First-principles data

a-Al2O3 with an AuCu metal gate by r2SCAN with HSE06 band edges (remark: a learned potential made the glass; doubtful) => hole barrier 3.77 eV